Mo3Se5S, 2D sheet; DFT (PBE) (remark: doubtful); electron affinity 4.05 eV
AsSbSTe2, 2D sheet, in-plane εxx = εyy = +1%; PBE+SOC; electron affinity 4.48 eV
InSbTe2Se, sheet; r2SCAN meta-GGA (remark: doubtful); electron affinity 5.15 eV
ordered Hf0.5Zr0.5TeSe, 2D sheet, in-plane εxx = εyy = +0.8%; r2SCAN meta-GGA; electron affinity 4.86 eV
PbSe, 2D sheet; DFT (PBEsol); electron affinity 3.30 eV
ZrSnF6, 2D sheet, in-plane εxx = εyy = +1%; DFT (PBEsol); electron affinity 2.06 eV
CrPCl, 2D sheet, uniaxially strained in-plane by +1%, normal to a shortest lattice vector; DFT (PBEsol) (remark: doubtful); electron affinity 5.39 eV
BiSbTa2O4S4, sheet; WC (remark: doubtful); electron affinity 4.03 eV
MoS2, sheet, -2% uniaxial strain along a shortest lattice vector; DFT-LDA; electron affinity 4.45 eV
ordered In0.5Ga0.5Te, 2D sheet; PBE+D3(BJ) (remark: doubtful); electron affinity 3.94 eV
WMoSe4, sheet; PBE0@PBE; electron affinity 3.08 eV
NbAlAs2Br2, 2D sheet; HSE06@PBE (remark: doubtful); electron affinity 4.44 eV